Simulation summary

[PBEsol ΔSCF on r²SCAN+rVV10 geometries] bare, unpassivated (110) RuAl, C atom (bonded to H and 2 C, and to 2 Ru of the surface) of intact adsorbed CoCp2, areal coverage of 1.00 per square nanometer (remark: its lab check passed, but had no case like this; partly dissociated, with a bond stretched by over 18%; may be in another magnetic state; at best metastable, as a reacted form is lower): C 1s binding energy (referenced to the Fermi level, calibrated to one measured line) = 284.90 eV
[r²SCAN ΔSCF on r²SCAN+rVV10 geometries] adsorbate-free (100) surface of Si0.5Ge0.5 with p(2×2)-ordered tilted dimers, C atom (bonded to 3 H and N; one of 4 alike) of intact adsorbed SiMe2(NMe2)2, areal coverage of 0.82 per square nanometer (remark: its lab check passed, but had no case like this; one random arrangement of the alloy; at best metastable, as a reacted form is lower): C 1s BE (vs. E_vac of the adsorbate-free surface, one-point calibration to experiment) = 291.85 eV
[PBEsol ΔSCF on r²SCAN+rVV10 geometries] SiO2(101) (α-cristobalite, 4.9 Cl nm⁻²), C atom (in C2H6Al; bonded to 3 H and Al; one of 2 alike) of reacted AlMe3 (split into C2H6AlCl (with Cl from the slab, with no bond to the surface) and CH3 (on Si)), areal coverage of 0.61 per square nanometer (remark: its lab check passed, but had no case like this; other products may be lower): C 1s BE (vs. E_vac of the adsorbate-free surface, one-point calibration to experiment) = 289.08 eV
[PBEsol ΔSCF on r²SCAN+rVV10 geometries] bare β-Si3N4(0001), C atom (bonded to 3 H and N; C-N 1.49 Å; one of 2 alike) of intact adsorbed ZrCp(NMe2)3, coverage 0.67 per nm² (remark: its lab check passed, but had no case like this; the surface is metastable, as it has a lower form; partly dissociated, with a bond stretched by over 18%): C 1s BE (vs. E_vac of the adsorbate-free surface, one-point calibration to experiment) = 291.13 eV
[r²SCAN ΔSCF on r²SCAN+rVV10 geometries] unfunctionalized (10-10) face of ZnO in the wurtzite structure, C atom (in C4H10AlO; bonded to 3 H and Al) of the adsorbed product of the step AlMe2(OiPr) → AlMe(OiPr)* + Me*, areal coverage of 0.75 per square nanometer (remark: its lab check passed, but had no case like this; the product may have lower forms): C 1s BE (vs. E_vac of the adsorbate-free surface, one-point calibration to experiment) = 288.68 eV
[r²SCAN ΔSCF on r²SCAN+rVV10 geometries] clean Ge(100)-p(2×2) with buckled dimers, C atom (bonded to O and Co; one of 2 alike) of intact adsorbed CoCp(CO)2, areal coverage of 0.78 per square nanometer (remark: its lab check passed, but had no case like this; less sure, as electrons probably drifted into a level that the hole pulls down): C 1s BE (vs. E_vac of the adsorbate-free surface, one-point calibration to experiment) = 292.44 eV
[RPBE ΔSCF on r²SCAN+rVV10 geometries] Ir(111) slab with a p(2×2) array of O adatoms in threefold fcc positions (¼ monolayer), C atom (bonded to 3 H and N; one of 4 alike) of intact adsorbed SiH2(NMe2)2, areal coverage of 0.98 per square nanometer (remark: its lab check passed, but had no case like this; at best metastable, as a reacted form is lower): C 1s binding energy (referenced to the Fermi level, calibrated to one measured line) = 285.34 eV
[PBEsol ΔSCF on r²SCAN+rVV10 geometries] pristine β-Ga2O3(010), C atom (bonded to 3 H and O) of intact adsorbed MeOH, areal coverage of 0.73 per square nanometer (remark: its lab check passed, but had no case like this; the surface is metastable, as it has a lower form): C 1s BE (vs. E_vac of the adsorbate-free surface, one-point calibration to experiment) = 292.51 eV
[RPBE ΔSCF on r²SCAN+rVV10 geometries] pristine Ta(110), C atom (bonded to O and Mo; one of 2 alike) of intact adsorbed Mo(CO)6, areal coverage of 0.81 per square nanometer (remark: its lab check passed, but had no case like this): C 1s binding energy (referenced to the Fermi level, calibrated to one measured line) = 285.62 eV
[RPBE ΔSCF on r²SCAN+rVV10 geometries] pristine Ru(0001), C atom (bonded to 2 H, N and C; one of 8 alike) of intact adsorbed Hf(NEt2)4, areal coverage of 0.63 per square nanometer (remark: its lab check passed, but had no case like this): C 1s binding energy (referenced to the Fermi level, calibrated to one measured line) = 285.52 eV
[HSE06 ΔSCF on r²SCAN+rVV10 geometries] (3OH + H2O)/AlN(0001) with one adsorbate on each top-layer Al, C atom (in C2H3O2; bonded to 2 O and C) of reacted acetic acid (split into C2H3O2 (on Al) and H (on O)), areal coverage of 1.00 per square nanometer (remark: its lab check passed, but had no case like this; the slab has an unscreened polarization field; the surface is metastable, as it has a lower form; the slab's own field lowers the top's lines by roughly 0.55 eV against the substrate's; other products may be lower; less sure, as electrons probably drifted into a level that the hole pulls down): C 1s BE (vs. E_vac of the adsorbate-free surface, one-point calibration to experiment) = 294.27 eV
[HSE06 ΔSCF on r²SCAN+rVV10 geometries] H–Si(100)(2×1) with one Si–H bond per dimer atom, C atom (in C7H9Mn; bonded to 3 C and Mn) of the adsorbed product of the step Si-H* + Mn(EtCp)2 → Si-Mn(EtCp)* + EtCpH, areal coverage of 0.85 per square nanometer (remark: its lab check passed, but had no case like this; the product may have lower forms): C 1s BE (vs. E_vac of the adsorbate-free surface, one-point calibration to experiment) = 289.63 eV
[r²SCAN ΔSCF on r²SCAN+rVV10 geometries] hydroxylated anatase TiO2(001) at a terminal OH coverage of 4.7 nm⁻², C atom (in C4H11O3Ti; bonded to 2 H, O and C; one of 2 alike) of the adsorbed product of the step O-Ti(OEt)3* + H2O → O-Ti(OH)(OEt)2* + EtOH (earlier: Ti(OEt)4 monomer binds at O-H and loses OEt as EtOH), areal coverage of 0.78 per square nanometer (remark: its lab check passed, but had no case like this; the real surface's full reconstruction is left out; the product may have lower forms): C 1s BE (vs. E_vac of the adsorbate-free surface, one-point calibration to experiment) = 291.53 eV
[r²SCAN ΔSCF on r²SCAN+rVV10 geometries] a-InGaZnO4 functionalized with OH at 6.9 groups/nm², C atom (in a molecule with no bond to the surface; bonded to H, 2 C and Co; one of 5 alike) of intact adsorbed CoCp(CO)2, areal coverage of 0.86 per square nanometer (remark: its lab check passed, but had no case like this; one small patch, and a learned potential made the glass; the surface is metastable, as it has a lower form): C 1s BE (vs. E_vac of the adsorbate-free surface, one-point calibration to experiment) = 290.31 eV
[r²SCAN ΔSCF on r²SCAN+rVV10 geometries] bare diamond(100), with symmetric dimers (2×1), surface C atom (bonded to 3 C, and to O of the adsorbate; 0.1 Å above the adsorbate-free surface's top heavy atom) beside intact adsorbed MoO2Cl2, coverage 0.99 per nm² (remark: its lab check passed, but had no case like this; partly dissociated, with a bond stretched by over 18%): C 1s BE (vs. E_vac of the adsorbate-free surface, one-point calibration to experiment) = 292.13 eV, C 1s core-level shift with respect to the substrate line = 1.17 eV, ΔBE_initial(C 1s) vs. substrate peak = 1.23 eV, final-state relaxation term in BE(C 1s) − BE(substrate C 1s) = -0.06 eV
[PBEsol ΔSCF on r²SCAN+rVV10 geometries] hydroxylated monoclinic HfO2(-111), with 2.3 terminal OH, 2.3 bridging OH and 2.3 H2O per nm², C atom (bonded to H and 2 C; one of 5 alike) of intact adsorbed aniline, coverage 0.76 per nm² (remark: its lab check passed, but had no case like this): C 1s BE (vs. E_vac of the adsorbate-free surface, one-point calibration to experiment) = 289.88 eV
[LAK ΔSCF on r²SCAN geometries] TiN(001)/monoclinic HfO2(010)/TiN(001) capacitor, added C atom (bonded to 5 Ti at 2.04 to 2.16 Å; in the electrode's outer plane) at C on N's site (in the electrode's outer plane) in a stack (remark: atoms' shifts narrowly missed their lab check; one small model of the interface; the stack has a lower, rebuilt form; the oxide's binding energies are probably too high): C 1s BE (vs. E_F, calibrated to one measured line) = 281.83 eV
[PBEsol ΔSCF on r²SCAN+rVV10 geometries] bare TiN(100), C atom (in C2H6N; bonded to 3 H and N; one of 2 alike) of the adsorbed product of the step Zr(NMe2)4 → Zr(NMe2)3* + NMe2*, coverage 0.86 per nm² (remark: its lab check passed, but had no case like this; the program warned about the relaxation's electronic state; the product may have lower forms; the hole is probably overscreened in this small cell): C 1s binding energy (referenced to the Fermi level, calibrated to one measured line) = 285.99 eV
[r²SCAN ΔSCF on r²SCAN+rVV10 geometries] pristine Re(0001), C atom (in C2H6N; bonded to 3 H and N; one of 2 alike) of the adsorbed product of the step SiMe3(NMe2) → SiMe3* + NMe2*, areal coverage of 0.95 per square nanometer (remark: its lab check passed, but had no case like this; the product may have lower forms): C 1s binding energy (referenced to the Fermi level, calibrated to one measured line) = 285.26 eV
[PBEsol ΔSCF on r²SCAN+rVV10 geometries] amorphous Ta2O5 with 4.7 OH per nm², C atom (in C8H26HfN4; bonded to 3 H and N; C-N 1.45 Å; one of 7 alike) of reacted Hf(NMe2)4 (turned into C8H26HfN4 (with H2 from the slab, on O)), coverage 0.79 per nm² (remark: its lab check passed, but had no case like this; one small patch, and a learned potential made the glass; the surface is metastable, as it has a lower form; other products may be lower): C 1s BE (vs. E_vac of the adsorbate-free surface, one-point calibration to experiment) = 290.76 eV
[r²SCAN ΔSCF on r²SCAN+rVV10 geometries] bare, unpassivated (110) In0.5Ga0.5As, C atom (bonded to H and 2 C; one of 3 alike) of intact adsorbed pyridine, areal coverage of 0.69 per square nanometer (remark: its lab check passed, but had no case like this; the alloy is an ordered stand-in; less sure, as electrons probably drifted into a level that the hole pulls down): C 1s BE (vs. E_vac of the adsorbate-free surface, one-point calibration to experiment) = 290.31 eV
[RPBE ΔSCF on r²SCAN+rVV10 geometries] bare Mo(110), C atom (bonded to H, O and 2 C; one of 4 alike) of intact adsorbed Hf(OiPr)4, coverage 0.65 per nm² (remark: its lab check passed, but had no case like this): C 1s binding energy (referenced to the Fermi level, calibrated to one measured line) = 286.34 eV
[PBEsol ΔSCF on r²SCAN+rVV10 geometries] clean NiSi(010) (Pnma setting, b the shortest axis), C atom (bonded to 3 H and B, and to Ni of the surface) of intact adsorbed BMe3, areal coverage of 0.89 per square nanometer (remark: its lab check passed, but had no case like this; the thin slab distorts; the surface is metastable, as it has a lower form): C 1s binding energy (referenced to the Fermi level, calibrated to one measured line) = 284.10 eV
[RPBE ΔSCF on r²SCAN+rVV10 geometries] pristine Rh(111), C atom (bonded to 3 H and N) of intact adsorbed HNEtMe, areal coverage of 1.01 per square nanometer (remark: its lab check passed, but had no case like this): C 1s binding energy (referenced to the Fermi level, calibrated to one measured line) = 285.53 eV
[r²SCAN ΔSCF on r²SCAN+rVV10 geometries] bare bixbyite Y2O3(111), C atom (in C3H9Si; bonded to 3 H and Si; one of 2 alike) of reacted SiMe3Cl (split into C3H9Si (on O and Y) and Cl (on Y)), coverage 0.52 per nm² (remark: its lab check passed, but had no case like this; other products may be lower): C 1s BE (vs. E_vac of the adsorbate-free surface, one-point calibration to experiment) = 288.90 eV
[r²SCAN ΔSCF on r²SCAN+rVV10 geometries] bare hexagonal La2O3(0001), C atom (in C2H5S; bonded to 3 H and C) of reacted EtSH (split into C2H5S (on La) and H (on O)), coverage 0.83 per nm² (remark: its lab check passed, but had no case like this; other products may be lower; a little less sure, as it converged slowly): C 1s BE (vs. E_vac of the adsorbate-free surface, one-point calibration to experiment) = 289.46 eV
[HSE06 ΔSCF on r²SCAN+rVV10 geometries] a-Al2O3 functionalized with OH at 7.2 groups/nm², C atom (bonded to 2 H, C and S) of intact adsorbed HexSH, areal coverage of 0.45 per square nanometer (remark: its lab check passed, but had no case like this; one small patch, and a learned potential made the glass; the surface is metastable, as it has a lower form): C 1s BE (vs. E_vac of the adsorbate-free surface, one-point calibration to experiment) = 291.02 eV
[PBEsol ΔSCF on r²SCAN+rVV10 geometries] pristine W(110), C atom (bonded to 2 C and N, and to W of the surface; C-C 1.42 to 1.46 Å, C-N 1.44 Å, C-surface W 2.43 Å) of intact adsorbed benzotriazole, areal coverage of 0.88 per square nanometer (remark: its lab check passed, but had no case like this): C 1s binding energy (referenced to the Fermi level, calibrated to one measured line) = 285.92 eV
[PBEsol ΔSCF on r²SCAN+rVV10 geometries] pristine C54 TiSi2(001), C atom (in C3H9Si; bonded to 3 H and Si, and to Ti of the surface) of reacted SiMe3(OMe) (split into C3H9Si (on Si and Ti) and CH3O (on Ti)), areal coverage of 0.64 per square nanometer (remark: its lab check passed, but had no case like this; the thin slab distorts; the surface is metastable, as it has a lower form; other products may be lower): C 1s binding energy (referenced to the Fermi level, calibrated to one measured line) = 284.50 eV
[PBEsol ΔSCF on r²SCAN+rVV10 geometries] pristine Cu(111), C atom (bonded to 3 H and As; one of 3 alike) of intact adsorbed AsMe3, areal coverage of 1.14 per square nanometer (remark: its lab check passed, but had no case like this; the hole is probably overscreened in this small cell): C 1s binding energy (referenced to the Fermi level, calibrated to one measured line) = 284.67 eV
[PBEsol ΔSCF on r²SCAN+rVV10 geometries] hydroxyl-covered monoclinic ZrO2(-111) with a bridging OH density of 4.5 × 10¹⁴ cm⁻², C atom (in C6H17HfN2O; bonded to 3 H and N; one of 2 alike) of the adsorbed product of the step O-Hf(NEtMe)3* + H2O → O-Hf(NEtMe)2(OH)* + HNEtMe (earlier: Hf(NEtMe)4 binds at O-H and loses NEtMe as HNEtMe), areal coverage of 0.75 per square nanometer (remark: its lab check passed, but had no case like this; the product may have lower forms): C 1s BE (vs. E_vac of the adsorbate-free surface, one-point calibration to experiment) = 290.38 eV
[r²SCAN ΔSCF on r²SCAN+rVV10 geometries] clean 4H-SiC(11-20) surface, surface C atom (bonded to H and 3 Si; 0.1 Å below the adsorbate-free surface's top heavy atom) beside reacted acetic acid (split into C2H3O2 (on C and Si) and H (on C)), areal coverage of 0.93 per square nanometer (remark: other products may be lower): C 1s BE (vs. E_vac of the adsorbate-free surface, one-point calibration to experiment) = 288.17 eV, C 1s core-level shift with respect to the substrate line = 0.36 eV, ΔBE_initial(C 1s) vs. substrate peak = -0.05 eV, final-state relaxation term in BE(C 1s) − BE(substrate C 1s) = 0.41 eV